{"formula": "bare W(110)", "case": "reaction HfCp(NMe2)3 → C11H22HfN3* + H* (by C-H scission; HfCp(NMe2)3 = (cyclopentadienyl)tris(dimethylamido)hafnium) at a full inhibitor layer of benzotriazole (bound by benzotriazole → C6H5N3*; 2.0 per nm²), 1.48 nm² cell", "xc": "r2SCAN+rVV10", "remark": "an unconfirmed saddle", "reacting C-H distance at the transition state [Å]": 1.83, "reacting H-W distance at the transition state [Å]": 1.96, "reacting C-W distance at the transition state [Å]": 3.50}
{"formula": "clean Ru(0001)", "case": "reaction Ru(EtCp)(dmpd) → C14H19Ru* + H* (by C-H scission; Ru(EtCp)(dmpd) = (2,4-dimethylpentadienyl)(ethylcyclopentadienyl)ruthenium) at a full inhibitor layer of aniline (bound by aniline → C6H6N* + ½ H2; 1.9 per nm²), A = 1.57 nm² per cell", "xc": "r2SCAN+rVV10", "reacting C-H distance at the transition state [Å]": 1.48, "reacting H-Ru distance at the transition state [Å]": 1.68, "reacting C-Ru distance at the transition state [Å]": 2.12}
{"formula": "clean Mo(110)", "case": "reaction ZnEt2 → C4H9Zn* + H* (by C-H scission; ZnEt2 = diethylzinc) at a full inhibitor layer of aniline (bound by aniline → C6H6N* + ½ H2; 2.6 per nm²), A = 1.54 nm² per cell", "xc": "r2SCAN+rVV10", "remark": "the inhibitors move aside, over an unknown barrier", "reacting C-H distance at the transition state [Å]": 1.62, "reacting H-Mo distance at the transition state [Å]": 1.78, "reacting C-Mo distance at the transition state [Å]": 2.13}
{"formula": "clean Cu(111)", "case": "reaction HfCp(NMe2)3 → C11H22HfN3* + H* (by C-H scission; HfCp(NMe2)3 = (cyclopentadienyl)tris(dimethylamido)hafnium) at a full inhibitor layer of 1,3-dimethylimidazol-2-ylidene (bound by IMe → C5H7N2* + ½ H2; 3.4 per nm²), less one molecule per cell,, A = 1.48 nm² per cell", "xc": "r2SCAN+rVV10", "remark": "an unconfirmed saddle; the inhibitors move aside, over an unknown barrier", "reacting C-H distance at the transition state [Å]": 2.09, "reacting H-Cu distance at the transition state [Å]": 3.15, "reacting C-Cu distance at the transition state [Å]": 4.09}